Simulation summary

HISS run on ReTe2, neutral tellurium vacancy (V(Te)) (site 1 of 4) in a sheet, simulation box of 36 atoms finished: theoretical widest gap near the Fermi level = 1.024 eV, theoretical gap between filled and empty levels = 1.024 eV